PET-OMAD-S (machine-learned potential) predicts that Zr₃Ti₅N₈ (space group #166) has an elastic constant C44 of 183.5 GPa and a Poisson's ratio (Hill average) of 0.262.